Calculated properties

r2SCAN+rVV10 predicts that a Ge dangling bond backed by two Si and one Ge near the interface of SiO2 on relaxed Si0.5Ge0.5(001) (0.9 Å into the Si0.5Ge0.5 from interface 1, total charge 0, reaction: Ge• + H2S → Ge-SH + H) (remark: one path at one site in one model; the released atom ends up bonded, not free; not checked against measurements) has a relative energy of the initial state (zero: separated neutral dangling bond and H2S gas molecule) of -0.06 eV and a final-state energy on the reaction path, measured from the unreacted neutral dangling bond and isolated H2S of 0.24 eV.